First-principles data

r²SCAN predicts that KSr15MgAl7Nb8O48 [R3m] has a bulk modulus B0 of 176 GPa. r²SCAN predicts that MnAl [P1̄] has a bulk modulus B0 of 95 GPa. r²SCAN gives BaRh₄Al₄ [P4/mmm] a bulk modulus B0 of 85 GPa. r²SCAN gives Li₂Ba₃Cu₂MgGe₂SiS₁₂ [P1] a bulk modulus B0 of 44 GPa. r2SCAN+rVV10 predicts that KPt₂In₂ [I4/mmm] has a bulk modulus B0 of 37 GPa. r²SCAN gives InSiAsO₆ [P312] a bulk modulus B0 of 211 GPa. LDA gives ScZrW2MoC5 [Pm] a bulk modulus B0 of 322 GPa. r²SCAN gives CsTi₁₂Mo₆N₂₁ [P3̄1m] a bulk modulus B0 of 146 GPa. r²SCAN predicts that Ag₃SiO₄ [R3c] has a bulk modulus B0 of 101 GPa. r²SCAN gives Cd₄SeS₃ [I4̄2m] a bulk modulus B0 of 58 GPa. r²SCAN gives Ti₉Zn₆Sn₂N₆ [P1̄] a bulk modulus B0 of 88 GPa. r²SCAN predicts that Sr₂BeMnO₅ [Imma] has a bulk modulus B0 of 146 GPa.